DFT results

AlN(10-10) surface with every topmost Al capped by one NH₂ and every topmost N by one H, surface N atom (bonded to Al, and to W of the adsorbate; accepting an H bond from N; level with the adsorbate-free surface's top heavy atom) beside the adsorbed product of the step N-H* + WF6 → N-WF5* + HF, θ = 1.08 nm⁻² / r2SCAN+rVV10 (remark: the product may have lower forms) / N–Al bond length 1.83 Å / d(N–W_ads) 1.77 Å / H-bond distance as acceptor, measured to the H on the donor N 2.37 Å